Benchmark for Sm2Si2O7 (P21/c)

Density: calculated: r2SCAN 5.89 g/cm³ | lab: 5.2 g/cm³ (monoclinic); 5.11 g/cm³ (type G (pseudo-orthorhombic, P21/n), powder, 293 K, pycnometer); 5.23 g/cm³ (type G (pseudo-orthorhombic, P21/n), powder, X-ray density)